Calculated properties

We ran r²SCAN+rVV10 on a free-standing (101) slab of tetragonal (P42/nmc) HfO2 with 3 cation layers (indexed on a 3.6 × 3.6 × 5.2 Å cell, with 4 H2O taken up on each face per 45 Å² cell) (remark: not checked against measurements) and found that its ΔE_bulk of the parent phase relative to the m-phase (P21/c) is 127.8 meV per cation.